Computed values

1. a single Al adatom at an A step (with a square microfacet) of Ag(111): r2SCAN+rVV10 (remark: the adatom is metastable, as it's lower once it enters or rearranges the surface) shortest distance to an Ag atom at the bottom of the step 2.60 Å, AIM atomic charge at the step's foot 0.94 e, Hirshfeld local magnetic moment magnitude at the bottom of the step 0.00 μ_B